DFT results

With PBE, we obtain for GeSi₅ (#156) (-1% biaxial strain in the (0001) plane) an εzz (z normal to the (0001) plane) of 0.316 %. With PBEsol, we obtain for La4Y2O9 (R3) (+0.5% biaxial strain in the (0001) plane) an εzz (z normal to the (0001) plane) of -0.612 %. Calculations on SnGe₇Si₄ (#156) (+1% biaxial strain in the (0001) plane) with PBEsol yield an εzz (z normal to the (0001) plane) of -0.395 %. Calculations on In5P4As (R3m) (-3% biaxial strain in the (0001) plane) with PBE yield an εzz (z normal to the (0001) plane) of 1.734 %. With PBE, we obtain for InAl₃As₄ (#160) (+0.8% biaxial strain in the (0001) plane) an εzz (z normal to the (0001) plane) of -0.397 %. With PBE+D3(BJ), we obtain for VSnSe4 (P-3m1) (+1.5% biaxial strain in the (0001) plane) an εzz (z normal to the (0001) plane) of -1.605 %. With r2SCAN, we obtain for SnSi₇ (#156) (+1% biaxial strain in the (0001) plane) an εzz (z normal to the (0001) plane) of -0.334 %. With r2SCAN+D3(BJ), we obtain for Nb₄S₅Se₃ (#156) (+1% biaxial strain in the (0001) plane) an εzz (z normal to the (0001) plane) of -0.348 %. Calculations on V2Sn3S8Se2 (P3m1) (+3% biaxial strain in the (0001) plane) with PBE+D3(BJ) yield an εzz (z normal to the (0001) plane) of -3.128 %. Calculations on Bi₈Te₉ (#166) (+0.75% biaxial strain in the (0001) plane) with PBE+D3(BJ) yield an εzz (z normal to the (0001) plane) of -0.839 %. With PBE+D3(BJ), we obtain for SbVSe₄ (#194) (-1.2% biaxial strain in the (0001) plane) an εzz (z normal to the (0001) plane) of 1.498 %. With PBEsol, we obtain for Na₂CoNiO₄ (#164) (-1.6% biaxial strain in the (0001) plane) an εzz (z normal to the (0001) plane) of 1.065 %.